Simulation summary

r²SCAN+D3(BJ) gives LaIBr2 [Cmc21] a crystal density of 5.098 g cm⁻³, a mean nearest-neighbour distance of 3.077 Å, a lattice parameter along the a axis of 4.294 Å, a b lattice parameter of 13.46 Å, a length of lattice vector c of 9.596 Å and an average distance from I to its 2 nearest neighbors of 3.295 Å.
r²SCAN predicts that Ti2AuAg3 [#99] has a crystal density of 10.08 g cm⁻³, a mean nearest-neighbour distance of 2.793 Å, a lattice parameter along the a axis of 3.409 Å, a length of lattice vector c of 8.734 Å and an avg. NN distance at the Ti site (10 neighbors) of 2.834 Å.
PBEsol predicts that RuNiP [#189] has a crystal density of 9.181 g cm⁻³, a mean nearest-neighbour distance of 2.241 Å, a lattice parameter along the a axis of 5.728 Å, a length of lattice vector c of 3.643 Å and an avg. NN distance at the Ru site (11 neighbors) of 2.605 Å.
r²SCAN predicts that Pd2AlSn3 [Pn-3m] has a crystal density of 7.763 g cm⁻³, a mean nearest-neighbour distance of 2.746 Å, a lattice parameter along the a axis of 6.341 Å, an average distance from Al to its 4 nearest neighbors of 2.746 Å and an average distance from Sn to its 4 nearest neighbors of 2.746 Å.
r²SCAN predicts that Ge2BiSbS5 [#8] has a crystal density of 4.674 g cm⁻³, a mean nearest-neighbour distance of 2.460 Å, a lattice parameter along the a axis of 12.42 Å, a b lattice parameter of 5.531 Å, a length of lattice vector c of 8.712 Å and a β angle of the conventional unit cell of 130.9 deg.
r²SCAN predicts that Ti4IrZn [#123] has a crystal density of 7.915 g cm⁻³, a mean nearest-neighbour distance of 2.714 Å, a lattice parameter along the a axis of 3.048 Å, a length of lattice vector c of 10.14 Å and an avg. NN distance at the Zn site (12 neighbors) of 2.846 Å.
HSE06 gives Cs2RbTlPd2S4 [#8] a crystal density of 5.210 g cm⁻³, a mean nearest-neighbour distance of 2.758 Å, a lattice parameter along the a axis of 10.74 Å, a b lattice parameter of 7.725 Å, a length of lattice vector c of 7.338 Å and a β angle of the conventional unit cell of 110.1 deg.
HSE06 predicts that BaAu2SnTe2Se2 [C2] has a crystal density of 6.658 g cm⁻³, a mean nearest-neighbour distance of 2.628 Å, a lattice parameter along the a axis of 11.07 Å, a length of lattice vector c of 7.095 Å, a β angle of the conventional unit cell of 128.6 deg and an avg. NN distance at the Te site (2 neighbors) of 2.678 Å.
r²SCAN predicts that InTe (indium monotelluride) [#71] has a crystal density of 6.688 g cm⁻³, a mean nearest-neighbour distance of 2.916 Å, a lattice parameter along the a axis of 4.452 Å, a b lattice parameter of 4.454 Å, a length of lattice vector c of 12.14 Å and an avg. NN distance at the Te site (3 neighbors) of 3.077 Å. Experimentally, InTe (I4/mcm) has a density of 6.29 g/cm³ (298 K).
r²SCAN predicts that Cu4Pt [#12] has a crystal density of 12.10 g cm⁻³, a mean nearest-neighbour distance of 2.536 Å, a lattice parameter along the a axis of 8.150 Å, a b lattice parameter of 3.707 Å, a length of lattice vector c of 5.761 Å and a β angle of the conventional unit cell of 134.9 deg.
r²SCAN predicts that CaI2 [P-62m] has a crystal density of 4.620 g cm⁻³, a mean nearest-neighbour distance of 3.321 Å, a lattice parameter along the a axis of 8.592 Å, a length of lattice vector c of 4.956 Å and an avg. NN distance at the Ca site (9 neighbors) of 3.445 Å. Experiment gives CaI2 (hexagonal, P-3m1) a density of 3.96 g/cm³.
HSE06 predicts that AcY2Tl3Te6 [#12] has a crystal density of 6.700 g cm⁻³, a mean nearest-neighbour distance of 3.203 Å, a lattice parameter along the a axis of 7.918 Å, a b lattice parameter of 13.69 Å, a length of lattice vector c of 8.573 Å and a β angle of the conventional unit cell of 107.9 deg.